## Zn adatom on free-standing 1L 1H-MoS2 with a MoS6 nanopore (one Mo and all six S bonded to it absent), adsorbed state, 74-atom supercell of the sheet
r²SCAN+rVV10 results
highest filled level relative to the vacuum (on the atom's side): -5.91 eV
lowest empty level relative to the vacuum (on the atom's side): -5.52 eV

## isolated Cu atom on suspended defect-free single-layer h-BN, strained 6% biaxially in tension, adsorbed state, 72-atom supercell of the sheet
r²SCAN+rVV10 results
highest filled level relative to the vacuum (on the atom's side): -4.16 eV
lowest empty level relative to the vacuum (on the atom's side): -2.58 eV

## Re single atom on defective free-standing 1H-MoS2 monolayer with one missing Mo atom, adsorbed state, 80-atom supercell of the sheet
HSE06+rVV10 on r²SCAN+rVV10 geometries results
remark: the spin state depends on the k-mesh
highest filled level relative to the vacuum (on the atom's side): -4.72 eV
lowest empty level relative to the vacuum (on the atom's side): -4.29 eV

## one Mn atom on free-standing monolayer 1H-MoTe2 with two Te vacancies, one in each face and as close as they can be, where it lands, in a periodic sheet of 61 atoms
HSE06+rVV10 on r²SCAN+rVV10 geometries results
highest filled level relative to the vacuum (on the atom's side): -4.94 eV
lowest empty level relative to the vacuum (on the atom's side): -4.07 eV

## free-standing pristine monolayer h-BN
r²SCAN+rVV10 results
highest filled level relative to the vacuum: -6.04 eV
lowest empty level relative to the vacuum: -0.83 eV

## one manganese atom on an unsupported 1H-WS2 monolayer with a pair of sulfur vacancies stacked directly above one another in the two faces, adsorbed state, 79-atom supercell of the sheet
r²SCAN+rVV10 results
highest filled level relative to the vacuum (on the atom's side): -5.34 eV
lowest empty level relative to the vacuum (on the atom's side): -4.11 eV

## single Cr atom on free-standing monolayer 1H-MoS2 with one S of the top layer substituted by O, at its adsorption site for approach from above, sheet supercell of 81 atoms
r²SCAN+rVV10 results
highest filled level relative to the vacuum (on the atom's side): -4.40 eV
lowest empty level relative to the vacuum (on the atom's side): -4.29 eV

## one Ru atom adsorbed on free-standing monolayer h-BN with a six-atom (one-ring) hole whose 6 rim atoms are each capped by one H, adsorbed state, 72-atom supercell of the sheet
r²SCAN+rVV10 results
highest filled level relative to the vacuum (on the atom's side): -4.38 eV
lowest empty level relative to the vacuum (on the atom's side): -2.46 eV

## single Sr atom on freestanding pristine monolayer InSe, adsorbed state, 64-atom supercell of the sheet
HSE06+rVV10 on r²SCAN+rVV10 geometries results
remark: the spin state depends on the k-mesh
highest filled level relative to the vacuum (on the atom's side): -3.47 eV
lowest empty level relative to the vacuum (on the atom's side): -2.87 eV

## isolated Ni atom on suspended defect-free single-layer h-BN, strained 6% biaxially in tension, adsorbed state, 72-atom supercell of the sheet
HSE06+rVV10 on r²SCAN+rVV10 geometries results
highest filled level relative to the vacuum (on the atom's side): -5.27 eV
lowest empty level relative to the vacuum (on the atom's side): -2.22 eV

## one V atom on a free-standing trigonal-prismatic (1H) WS2 monolayer missing two adjacent S atoms from its upper face, at its adsorption site for approach from above, sheet supercell of 79 atoms
r²SCAN+rVV10 results
highest filled level relative to the vacuum (on the atom's side): -5.37 eV
lowest empty level relative to the vacuum (on the atom's side): -4.31 eV

## one Ga atom on a free-standing trigonal-prismatic (1H) MoS2 monolayer missing two adjacent S atoms from its upper face, at its adsorption site for approach from above, sheet supercell of 79 atoms
r²SCAN+rVV10 results
highest filled level relative to the vacuum (on the atom's side): -5.39 eV
lowest empty level relative to the vacuum (on the atom's side): -4.91 eV